Computed values

DFT (r2SCAN) run on monoclinic PtCo2Ti3Si3 (No. 8), ε_[001] = +1%, uniaxial finished: volume per atom = 14.8 Å^3/atom
DFT (r2SCAN) run on lapieite (NiCuSbS3), -0.5% biaxial strain parallel to (001) finished: longest Cu bond length in the first coordination shell = 2.278 Å, strain along the (001) plane normal = 0.391 %
DFT (r2SCAN) run on tetragonal PbCoZrLi (No. 129) finished: volume per atom = 16.9 Å^3/atom
PET-OMAD-S (machine-learned potential) run on tetragonal ZnBeSeTe (No. 119) finished: volume per atom = 22.2 Å^3/atom
DFT-PBEsol run on Mg2GdPt9 (R-3m) finished: volume per atom = 17.3 Å^3/atom
DFT (r2SCAN) run on tetragonal CoFeTiSi (No. 131) (remark: doubtful: it includes the strain energy of another functional's geometry) finished: total-energy difference E − E(ordered F-43m) = 166.5 meV per atom
CHGNet 0.3.0 (machine-learned potential) run on delta-SnAu (No. 194), -2% biaxial strain parallel to (0001) finished: E_strain = 1.904 meV per atom, direction-averaged in-plane stress σip (positive for tension) = -0.626 GPa
vdW-DF-C09 run on CdZnTe2 (Aem2) (remark: doubtful: it includes the strain energy of another functional's geometry) finished: total-energy difference E − E(ordered I-42d) = 2.545 meV per atom
DFT (LDA) run on monoclinic Pb7Fe7F34 (No. 12) (remark: not the ground state) finished: largest on-site spin moment = 4.097 μ_B
optB88-vdW run on TiZrW2C4 (P2/m) finished: N(E) within ~0.2 eV of EF = 0.309 states/eV per atom
PET-MAD-S 1.6 (machine-learned potential) run on SnC9Si2 (P-4m2), +3.6% uniaxial strain along [110] finished: E_strain = 13.48 meV per atom, axial stress under uniaxial loading (tensile positive) = 14.45 GPa
DFT (r2SCAN) run on monoclinic PtSnS4 (No. 13) finished: formation energy per atom = -0.50 eV atom⁻¹
hybrid DFT (HSE06) run on tetragonal Re5Ta4Ti (No. 123) finished: N(E) within ~0.2 eV of EF = 0.400 states/eV per atom, isotropic shear modulus μ (Hill approximation) = 139.1 GPa, isotropic Young's modulus in the Voigt–Reuss–Hill (VRH) scheme = 360.1 GPa, stiffness matrix element C11 = 513.9 GPa, stiffness matrix element C12 = 182.4 GPa, stiffness matrix element C13 = 179.8 GPa
PET-OMat-S (machine-learned potential) run on monoclinic Ge6SSe2Te3 (No. 12) finished: volume per atom = 24.5 Å^3/atom
DFT-PBEsol run on orthorhombic Zn5Ag (No. 65) finished: formation energy per atom = 0.00 eV atom⁻¹
mBJ run on Al4PAsBiSb (Pm) (remark: doubtful) finished: me* = 0.20 m₀
DFT (r2SCAN) run on monoclinic Cu6Ba3SiGe2 (No. 12) finished: volume per atom = 21.8 Å^3/atom
HSEsol run on Pb6CdSnTe8 (P2/m) finished: theoretical electronic band gap = 0.63 eV
r2SCAN+D3(BJ) run on monoclinic C7H3IN4 (No. 4) (remark: without LO-TO splitting) finished: highest phonon wavenumber at q = 0 (without LO–TO splitting) = 3222 1/cm
MGGAC run on orthorhombic TiBaO3 finished: me* = 0.79 m₀; vs experiment: TiBaO3 (P4mm): electron mass = 6.5 m_e (n-type)
mTASK run on Cs3MnCl5 (I4/mcm) finished: net spin moment = 0.56 μB/atom
v2-sregTM run on B2 IrTi, under 8 GPa finished: N(E) within ~0.2 eV of EF = 1.688 states/eV per atom
RPA@r2SCAN run on hexagonal GaZnNb (No. 194) finished: formation energy per atom = -0.17 eV atom⁻¹
DFT (r2SCAN) run on rhombohedral NiBaC2O6 (No. 166) (remark: not the ground state) finished: formation energy per atom = -1.91 eV atom⁻¹